HSE gives Ge on the Al site in α-Al2O3 (charge 0, spin 1/2, about C3 symmetry, nucleus: Al with 6 O at 1.85 to 1.97 Å, 3.59 Å from the atom with the most spin, mean of 3 alike) (remark: this charge is never the stable one) a quadrupole coupling constant C_Q(²⁷Al) of 2.28 MHz, an electric field gradient asymmetry parameter of 0.67, a site spin magnetisation (Voronoi-cell integration) of 0.002 electrons, a l = 0 projected spin population in the atom's PAW sphere of 0.001 electrons, a p contribution to the site's PAW-sphere spin magnetisation of 0.001 electrons and an integrated d spin density inside the atomic PAW sphere of 0.001 electrons. DD-PBE0 on HSE06 geometries gives Ge on the N site in wurtzite AlN (charge 0, spin 1/2, about C1 symmetry, nucleus: Al with 4 N at 1.87 to 1.90 Å, 4.83 Å from the atom with the most spin) (remark: the sign means little, as η is near 1) a quadrupole coupling constant C_Q(²⁷Al) of 2.22 MHz.